Within r2SCAN, TiSiAs (I4/mmm) is found to have a magnetic moment per atom of 0.00 Bohr magnetons per atom.
Within r²SCAN+rVV10, rhombohedral LiSnTa2S4 (R-3m, #166) is found to have a volume of 18.2 Å3/atom.
Within r2SCAN, Na2GeB3 (R-3m) is found to have a mass density of 2.78 g/cc, a decomposition energy (negative if stable) of 49 meV per atom and an E_coh per atom of 4.20 eV/atom.
BaCS3 (Pnma) was studied in PBE, where its volume equals 26.0 Å3/atom.
monoclinic YScNiSi2 (C2/m, #12) was studied in r2SCAN, where its mass density equals 4.71 g/cc, its decomposition energy (negative if stable) equals 48 meV per atom, its E_coh per atom equals 5.28 eV/atom and its electronic density of states at the Fermi level N(EF) equals 0.45 per eV per atom.
orthorhombic TlCoCl3 (Pnma, #62) (element: Co) was studied in r²SCAN+U+V, where its mean r2SCAN linear-response U equals 6.13 eV and its mean linear-response V (metal–ligand, r2SCAN) equals 0.31 eV.
BaRuSbF (P4/nmm) was studied in r2SCAN, where its elastic shear modulus equals 32 GPa and its Young's modulus equals 83 GPa.
orthorhombic LiMnO2 (Pnma, #62) was studied in r²SCAN+U+rVV10, where its magnetic moment per atom equals 0.00 Bohr magnetons per atom.
orthorhombic Li2FeVO4 (C2221, #20) was studied in r2SCAN, where its volume equals 8.6 Å3/atom.
Within r2SCAN, La2EuO3I3 (Pmmn) is found to have a formation enthalpy of -2.87 eV/atom.
Within r2SCAN, Li3PS4 (I-42m) is found to have a high-frequency dielectric constant ε∞ (r2SCAN) of 3.92.
Within r2SCAN, tetragonal Ba2HfReO6 (P4/mmm, #123) is found to have a formation enthalpy of -2.98 eV/atom.
Within r²SCAN+U, orthorhombic VO (Pmmn, #59) is found to have a K0 of 180 GPa.
Within GW (G0W0 from r²SCAN), orthorhombic Tb2SnS5 (Pbam, #55) (remark: 4f levels left out) is found to have a computed bandgap of 1.09 eV.
Within r2SCAN, orthorhombic Mg5Ni2O8 (Immm, #71) is found to have a mass density of 4.24 g/cc and an E_coh per atom of 5.07 eV/atom.
monoclinic K2TlBiF6 (P21, #4) was studied in r²SCAN+rVV10, where its magnetic moment per atom equals 0.00 Bohr magnetons per atom.
hexagonal K2NiCl6 (P63mc, #186) was studied in HSE06, where its computed bandgap equals 1.81 eV.
cubic Ru2ZrSi (Fm-3m, #225) was studied in r2SCAN, where its magnetic moment per atom equals 0.00 Bohr magnetons per atom.
Within r²SCAN+rVV10, monoclinic AgBi2Se3Cl (P21/m, #11) is found to have a mass density of 7.45 g/cc, a decomposition energy (negative if stable) of -4 meV per atom and an E_coh per atom of 3.07 eV/atom.
Within r2SCAN, Sr2OsO5 (C2/m) is found to have a volume of 13.3 Å3/atom.
hexagonal Hf2Re3Rh (P63/mmc, #194) was studied in r2SCAN, where its formation enthalpy equals -0.50 eV/atom.
monoclinic Li4Co5O10 (C2/m, #12) was studied in r2SCAN, where its volume equals 8.4 Å3/atom.
K2Ni3Se4 (Fddd) was studied in HSE06, where its computed bandgap equals 1.65 eV.
Within PBE force theorem, CsFeO2 (I-42d) (transition: Néel) is found to have a Curie-Weiss temperature ΘCW from force-theorem exchange parameters of -2095 K, a magnon bandwidth W (force theorem) of 366 meV and a speed of spin waves within the force-theorem approach of 117.1 km/s.
Within r2SCAN, monoclinic ZrTiNb2S8 (C2/m, #12) is found to have a mass density of 3.81 g/cc, a decomposition energy (negative if stable) of 53 meV per atom, an E_coh per atom of 5.29 eV/atom and an electronic density of states at the Fermi level N(EF) of 0.40 per eV per atom.
monoclinic MnI2·2H2O (C2/m, #12) was studied in r²SCAN+rVV10, where its maximum local moment m_max equals 4.10 μ_B, its magnetisation μ0M equals 0.00 T and its magnetic energy difference ΔE = E_other − EFM (lowest-energy other order) equals -5 meV per magnetic atom.
Within r2SCAN, ScMoC2 (P-6m2) is found to have a mass density of 6.02 g/cc, a decomposition energy (negative if stable) of 70 meV per atom, an E_coh per atom of 6.61 eV/atom and an electronic density of states at the Fermi level N(EF) of 0.20 per eV per atom.
Rb2ReI6 (Fm-3m) was studied in r²SCAN+rVV10, where its magnetic moment per atom equals 0.00 Bohr magnetons per atom.
tetragonal LaCeAs (I4/mmm, #139) was studied in r2SCAN, where its maximum local moment m_max equals 0.91 μ_B and its absolute value of the spin polarization at EF equals 14 %.
triclinic Fe2Ga2GeN5 (P1, #1) was studied in r2SCAN, where its magnetic moment per atom equals 0.00 Bohr magnetons per atom.
hexagonal NbBe5 (P6/mmm, #191) was studied in r2SCAN, where its computed bandgap equals 0.00 eV.
Within HSE06, orthorhombic CsInGa2 (Imm2, #44) is found to have a computed Eg (direct) of 0.67 eV.